Calculated properties

Ba₄Ag₂Mn₂O₂(AsO₃)(AsO₄)₃ (P1, no. 1) was studied in r2SCAN+U, where its T_MF equals 64 K, its θ_CW equals 64 K and its spin wave (SW) bandwidth W_SW equals 17 meV.
Within DFT (r2SCAN), Ba₄AmRu₃O₁₂ (C2/m, no. 12) is found to have an E_f of -2.3 eV/atom.